Simulation summary

rev-vdW-DF2//r2SCAN+rVV10 run on hydroxylated monoclinic ZrO2(-111), with 4.5 bridging OH per nm², reaction MoOF4 → MoOF3* + F*, 1.33 nm² cell (remark: r2SCAN+rVV10 missed its lab check on barriers) finished: apparent activation energy relative to the separated reactants = -1.29 eV
ωB97M-V//ωB97X-D3(BJ) run on loss of a neutral Ta atom from gaseous TaBr⁺ to give Br⁺ (remark: not checked against measurements; includes a large, rough spin-orbit shift; an atom's spin-orbit lowering may be too small) finished: 0 K dissociation energy = 7.68 eV
r2SCAN ΔSCF on r2SCAN+rVV10 geometries run on pristine RuAl(110), surface Ru atom (bonded to 6 Al and 4 Ru, and to O of the adsorbate; level with the adsorbate-free surface's top heavy atom) beside intact adsorbed acetic acid, adsorbate coverage of 1.00 per nm² (remark: its lab check passed, but had no case like this) finished: Ru 3d5/2 BE shift from the substrate signal = -0.02 eV, initial-state contribution to the substrate-referenced ruthenium 3d5/2 binding-energy shift = 0.10 eV, ΔBE_final(Ru 3d5/2) vs. substrate peak = -0.12 eV
r2SCAN meta-GGA run on a regular C-C bond with added 2 F near the interface of SiO2 on the polar faces of 4H-SiC (model 4), 1.1 Å into the 4H-SiC from interface 1, the Si face, (0001), of 4H-SiC against SiO2 (remark: one site in one model; the defect moves or rebonds away from this site; not checked against measurements) finished: total energy gain from adding 2 free F atoms, charge state +2 throughout = 5.29 eV, total energy gain from adding 2 free F atoms, charge state 0 throughout = 5.19 eV, binding energy (positive if bound) relative to 2 free F atoms (Fermi level at the VBM of 4H-SiC) = 5.19 eV, binding energy (positive if bound) relative to 2 free F atoms (Fermi level at mid-gap of 4H-SiC) = 5.19 eV
LAK ΔSCF on r2SCAN geometries run on a-InGaZnO₄, Zn atom (neighbours O at 1.86, 1.92 and 2.14 Å; H at 1.70 Å; nearest metal In at 2.97 Å; 1.7 Å from the defect) at an O vacancy holding one H (charge +1; as H on metal; the missing O was bonded to 1 In and 3 Zn; nearest metals Zn at 1.8 Å, Zn at 2.0 Å, In at 2.2 Å, Zn at 2.6 Å and Ga at 3.3 Å) (remark: not checked against measurements; a learned potential made the glass; without the cell's charged background, about 0.2 eV higher per unit of positive charge) finished: zinc 2p core-level binding energy minus its mean value in the film without defects = 0.28 eV
DD-PBE0 on HSE06 geometries run on gallium nitride, Gaᵢ center, charge state +2, total spin 1/2, approximate point group C3v finished: total net spin on gallium atoms = 0.46 electrons, total net spin on nitrogen atoms = 0.54 electrons
r2SCAN-D4//ωB97X-D3(BJ) run on unimolecular decomposition of TiHCl₃(g) to TiHCl₂(g) and Cl(g) (remark: not checked against measurements) finished: bond dissociation energy at 0 K = 4.46 eV
r2SCAN+rVV10//rev-vdW-DF2 run on C₂H₅(ads) on Cu(111), A = 0.9 nm² finished: E_form per adsorbate (mean, 7.8 nm⁻², reference states CH₄(g), H₂(g)) = 1.82 eV, E_form per adsorbate (mean, 8.9 nm⁻², reference states CH₄(g), H₂(g)) = 2.13 eV, E_form per adsorbate (mean, 10.0 nm⁻², reference states CH₄(g), H₂(g)) = 2.29 eV
B3LYP-D4/C-PCM run on third intermediate in the aqueous cleavage of the Si-O bond of SiF3-OB(OH)2 (a cluster model of borosilicate glass) by acid hydrolysis with H3O⁺, 3 further explicit waters, etchant at 1 mol/L, associative path; at this point: adduct finished: Si–O distance to the leaving group = 1.875 Å
detailed balance with unit sticking on rev-vdW-DF2 run on CH3NCH2 adsorbed on Al-terminated Al3Ta(110) (remark: this method missed its lab check on binding energies) finished: log10 of the desorption rate constant in s⁻¹ at 200 °C = 1.8, log10 of the desorption rate constant in s⁻¹ at 300 °C = 4.6, log10 of the desorption rate constant in s⁻¹ at 400 °C = 6.5
LC-ωPBE-D3(BJ)/SMD//B3LYP-D4 run on F⁻-assisted hydrolysis of the Si–O bond in SiF₃-OSi(OH)₃ (SiO₂ cluster model) in aqueous solution, 3 additional explicit water molecules, 1 M etchant, associative mechanism (remark: this method missed its lab check; the change with temperature is unreliable) finished: log10 of the pseudo-first-order Eyring rate constant per bond in s⁻¹ at 80 °C and 1 mol/L etchant = 2.0
HISS run on one F atom replacing one O atom in amorphous In-Ga-Zn oxide (In:Ga:Zn atomic ratio 2:1:3), at an O site originally bonded to In at 2.05 Å, Zn at 2.16 Å, In at 2.28 Å, In at 2.29 Å, Fermi level at the conduction band minimum, against ½F2 and ½O2 (remark: a learned potential made the glass; not checked against measurements; one site in one model; the ion has left its site, so it's more like an interstitial near a neutral vacancy) finished: charged-state formation energy (q = -1) = 1.10 eV
r2SCAN+rVV10 run on hydroxylated monoclinic HfO₂(-111) with terminal and bridging OH coverages of 2.3 and 2.3 per nm², in which 3.1 OH per nm² have been replaced by F, reaction OH(surface) + HF(g) → F(surface) + H2O(g), cell area 1.31 nm² (remark: not checked against measurements) finished: ΔEr averaged over coverage from 0 to this value = -0.47 eV, mean energy change of the reaction on going from 1.5 nm⁻² to this coverage = -0.37 eV
transition-state theory on optB88-vdW//r2SCAN+rVV10 run on clean W(110), reaction TaCl5 → TaCl4* + Cl* at a full inhibitor layer of butanethiol (bound by BuSH → C4H9* + S* + ½ H2; 2.7 per nm²), surface cell area 1.48 nm², p = 10 Pa (remark: not checked against measurements; from a constrained structure, not a true saddle; other bonds change too; the inhibitors move aside, over an unknown barrier; the product can fall back, so it assumes a further step that takes 1 s; the top may be a constrained point on the way into the layer; with estimated vibrations) finished: log₁₀ of the net reaction rate per surface site (s⁻¹) at 250 °C, side reactions ignored = -3.1, log₁₀ of the net reaction rate per surface site (s⁻¹) at 400 °C, side reactions ignored = -5.6, log₁₀ of the net reaction rate per surface site (s⁻¹) at 550 °C, side reactions ignored = -7.1
rev-vdW-DF2//r2SCAN+rVV10 run on AlN(0001) with 3/4 ML NH₂ and 1/4 ML NH₃ on the top-layer Al atoms, reaction N-H* + MoO2Cl2 → N-MoO2Cl* + HCl, supercell area of 1.00 nm² (remark: not checked against measurements; other bonds change too; the polar slab has an unscreened field) finished: reaction energy from the separated reactants to the separated products = -0.18 eV
scalar-relativistic Hartree-Fock run on isolated He⁰–Te⁰ atom pair, lowest-energy state found, with respect to the isolated atoms (remark: not checked against measurements) finished: E_int at R = 2.4 Å = 0.445 eV, E_int at R = 2.6 Å = 0.246 eV, E_int at R = 2.8 Å = 0.135 eV, E_int at R = 3 Å = 0.073 eV
transition-state theory on rev-vdW-DF2//r2SCAN+rVV10 run on amorphous SiO₂ surface with an OH density of 4.1 nm⁻², reaction O-[C4H12NSi]* + MoO2Br2 → O-MoOBr2(O[C4H12NSi])* at a full inhibitor layer of bis(dimethylamino)dimethylsilane (bound by SiMe2(NMe2)2 + H* → SiC4H12N* + C2H7N; 2.1 per nm²), surface cell area 1.45 nm², p = 10 Pa (remark: not checked against measurements; one patch of a glass that a learned potential made; the product can fall back, so it assumes a further step that takes 1 s; the slab has a lower form; with estimated vibrations) finished: log₁₀ of the net reaction rate per surface site (s⁻¹) at 250 °C, side reactions ignored = -13.2, log₁₀ of the net reaction rate per surface site (s⁻¹) at 400 °C, side reactions ignored = -13.4, log₁₀ of the net reaction rate per surface site (s⁻¹) at 550 °C, side reactions ignored = -13.6
r2SCAN+rVV10 run on perovskite-structured PbTiO₃, film orientation: (001), biaxial strain: -3%, SG: P4mm, axes: pseudocubic, a ≤ b (remark: not checked against measurements; functionals give different forms of the perovskite cell; the cell is polar, so this may be a frozen ferroelectric's response) finished: P_ion (formal charges) = 63.8 μC/cm²
HSE06 hybrid DFT run on alpha-alumina, N(O) center, charge 0, spin 1/2, about C2 symmetry, nucleus: N with 4 Al at 1.89 to 2.02 Å, part of the defect and with the most spin finished: net p-electron spin within the atom's projector augmented-wave sphere = 0.525 electrons
r2SCAN-D4/SMD//B3LYP-D4 run on acidic hydrolysis of SiF₃-OH at the Si-O bond by H₃O⁺ in aqueous solution, 3 additional explicit water molecules, 1 M etchant, associative mechanism (remark: this method missed its lab check; the change with temperature is unreliable; probably too high, as the hydronium must stay beside the bond) finished: log10 of the pseudo-first-order Eyring rate constant per bond in s⁻¹ at 80 °C and 1 mol/L etchant = 2.0, log10 of the pseudo-first-order Eyring rate constant per bond in s⁻¹ at 160 °C and 1 mol/L etchant = 1.9
DFT (PBEsol) run on β-Si₃N₄(0001) with NH₂ and NH coverages of 6.0 and 6.0 nm⁻², band of the antisymmetric N-H stretch of weakly hydrogen-bonded NH2 bonded to Si (4 modes per cell) at the reacting site before the step N-MoF5* + N2H4 → N-MoF4(NHNH2)* + HF (earlier: MoF6 binds at N-H and loses F as HF; one surface proton had also moved), simulation cell of 1.5 nm² (remark: such values missed their lab check in r2SCAN+rVV10) finished: intensity-weighted average harmonic wavenumber = 3514 cm^-1
HSE06 on r2SCAN geometries run on silicon (Fd-3m, No. 227), ordered alloy with In on 1 of 16 Si sites, Si₁₅In (F-43m), uncharged cell, stretched in the [111] direction with all other strains free to relax (remark: on a coarse k-mesh that may miss the band edges) finished: Eg at the highest stress reached in r2SCAN (highest filled to lowest empty state, 0 if the impurity supplies carriers) = 0.00 eV
r2SCAN meta-GGA run on fcc Cu(111) / bcc Mo(110) junction, layers listed bottom to top, 11:9 commensurate supercell, up to 1% strain, close-packed directions misaligned by 5° between successive crystals (remark: an idealized interface) finished: lower copper net Bader charge per unit area = -2.2 e/nm², Bader charge transfer per unit area, top Mo (positive when this Mo donates electrons) = 2.2 e/nm²
ωB97M-V//ωB97X-D3(BJ) run on gaseous SiF3(OSiH3), name: trifluoro(siloxy)silane (remark: not checked against measurements; the ion is at best metastable) finished: adiabatic electron affinity EA_ad = -0.54 eV, VDE of the anion = 2.01 eV
HSE06 on r2SCAN+rVV10 geometries run on polar o-HfO₂ co-doped on the cation sublattice with Sc (12.5%) and Nb (12.5%), stress-free, single Hf₂₄Sc₄Nb₄O₆₄ special quasirandom structure, lowest-barrier path found without constraints for polarization reversal in 32 formula units finished: calculated electronic band gap (at the transition state) = 4.54 eV
PBEsol at r2SCAN's lattice run on ordered Hf₀.₅Zr₀.₅O₂ (Pc, No. 7), Oᵢ–Si(Hf) pair, C1-symmetric defect in the 0 charge state, polar orthorhombic host with alternating hafnium and zirconium (001) planes (remark: the structure may be metastable in r2SCAN) finished: O-O bond distance at the defect site = 1.429 Å, mean Si–O distance (defect Si to 3 O neighbours) = 1.784 Å
r2SCAN+rVV10 run on SiH₃(ads) on clean Ir(111), 0.98 intact molecules per nm² (remark: at best metastable, as a reacted form is lower in r2SCAN+rVV10) finished: shortest bond length between an Si atom of the adsorbate and an Ir atom of the surface = 2.38 Å, largest-magnitude change in Si-H bond length on adsorption (signed) = 0.011 Å
ωB97X-D3(BJ) run on post-reactive complex for ZrF₄ + SiH₄ → Zr(SiH₃)F₃ + HF (silylation, gas phase), total electron spin 0 finished: d(H–F) for the bond formed by the reaction = 0.96 Å, bond order (Mayer) of the H–F bond formed on going from reactants to products = 0.83
rev-vdW-DF2 run on SiClF2 adsorbed on Co/Si-terminated CoSi2(110) finished: closest Si(ads)–Co(surf) contact = 2.23 Å, shortest adsorbate-surface Si-Si bond length = 2.92 Å, closest Cl(ads)–Co(surf) contact = 2.44 Å, F–Si bond length in the adsorbate = 1.61 Å, Si–Cl bond length in the adsorbate = 2.27 Å
r2SCAN-D4//ωB97X-D3(BJ) run on gas-phase dissociative ionization e⁻ + Mo(NtBu)(NMe2)2 → Mo(NtBu)(NMe2)⁺ + NMe2 + 2 e⁻ (remark: not checked against measurements; a ground state's spin is unsure) finished: thermodynamic threshold energy at 0 K = 9.00 eV
ωB97X-D3(BJ) run on gaseous BCl3(SMe2)⁻, doublet, in loosely held pieces, anion of: trichloro(dimethyl sulfide)boron finished: Hirshfeld charge on B = 0.02 e, algebraically smallest Hirshfeld charge of an individual chlorine atom = -0.24 e, most positive Hirshfeld charge on a single Cl atom = -0.23 e, Hirshfeld atomic spin population of boron = 0.00, Hirshfeld spin density on each chlorine atom = 0.00
LAK run on L21 ScNi₂Ga (remark: not checked against measurements) finished: ballistic conductance per unit area across the (001) plane = 0.743 ×10¹⁵ S/m², ballistic conductance per unit area across the (110) plane = 0.858 ×10¹⁵ S/m², ballistic conductance per unit area across the (111) plane = 0.932 ×10¹⁵ S/m², ballistic conductance per area, mean over all planes = 0.854 ×10¹⁵ S/m²